First-principles data

| crystal | system | theory | remark | result |
|---|---|---|---|---|
| bare molybdenum(110) | reaction [C5H13O2Si]* + Hf(NMe2)4 → NMe2* + [C5H13O2Si]Hf(NMe2)3* (Hf(NMe2)4 = tetrakis(dimethylamido)hafnium) at a full inhibitor layer of trimethoxy(propyl)silane (bound by Si(nPr)(OMe)3 → SiC5H13O2* + CH2O* + ½ H2; 2.0 per nm²), 1.54 nm² cell, gas at 10 Pa | transition-state theory on optB88-vdW//r2SCAN+rVV10 | not checked against measurements; an unconfirmed saddle; with estimated vibrations | log10 k_fwd (k_fwd in s⁻¹, adsorbed reactant) at 250 °C -13.8 |
| Si(100)-(2×1) with every dimer capped by one OH and one H, the OH groups aligned on one side of the row | Hf atom (in Cl2Hf; bonded to 2 Cl, and to 2 O of the surface) of the adsorbed product of the step O-H* + O-HfCl3* → (O)2HfCl2* + HCl (earlier: HfCl4 binds at O-H and loses Cl as HCl), coverage 0.85 per nm² | r2SCAN+rVV10 | the product may have lower forms | bond distance R(Hf–Cl) 2.33 angstrom; length of the Hf-O bond to the substrate 1.92 angstrom; height above the topmost non-hydrogen atom of the adsorbate-free surface 1.1 angstrom |
| antipolar Pbca phase of Hf0.5Zr0.5O2 with Al substituted on 6.25% of the cation sites and 1.56% of the O sites vacant for charge compensation | clamped to the polar phase's (111) plane at +2% biaxial strain, in its own lowest orientation, one quasi-random Hf15Zr15Al2O63 cell | r2SCAN+rVV10 | - | volume per cation 33.69 Å^3; mean in-plane stress (tensile positive) 6.8 GPa |
| gas-phase dissociation GaH2(OtBu)⁻ → GaH(OtBu)⁻ + H | - | ωB97M-V//ωB97X-D3(BJ) | not checked against measurements | ΔE of dissociation at 0 K 2.00 eV |
| La,Mo-codoped polar orthorhombic HfO2 (Pca2₁) with 12.5% La and 6.25% Mo on the cation sites | stress-free, one quasi-random Hf26La4Mo2O64 cell, uniform polarization reversal with oxygen crossing the cation planes, through Pbcm | r²SCAN | not checked against measurements | barrier height for polarization switching 175.8 meV per formula unit; energy of the switched state relative to the initial state, with the dopant sites unchanged 0.5 meV per formula unit; c-axis spontaneous polarization, half the polarization change on switching 76.6 μC cm⁻² |
| (30-35)[1-210] symmetric tilt grain boundary of hcp Ru | - | PBEsol + Landauer transport | the same calculation in r2SCAN missed its lab check | resistance–area product (RA) 0.668 fΩ m²; average reflection probability R 53.2 %; ballistic Landauer conductance per unit area 0.7964 ×10¹⁵ S/m² |
| H2Se adsorbed on a bare CoSi2(111) slab with a Si-Co-Si surface trilayer | coverage 0.91 per nm², intact | RPBE | not checked against measurements; at best metastable, as a reacted form is lower in r2SCAN+rVV10 | binding energy to the surface (negative if bound) -0.25 eV |
| hydroxylated bixbyite In2O3(111) surface with 3.4 bridging OH groups per nm² | surface O atom (bonded to 3 In, and to Hf of the adsorbate; 0.3 Å below the adsorbate-free surface's top heavy atom) beside the adsorbed product of the step O-H* + Hf(NMe2)4 → O-Hf(NMe2)3* + HNMe2, coverage 0.56 per nm² | r2SCAN on r2SCAN+rVV10 geometries | the product may have lower forms | ground-state Bader charge of O -1.31 e; O Bader charge (core-hole state, incl. hole charge) -0.82 e |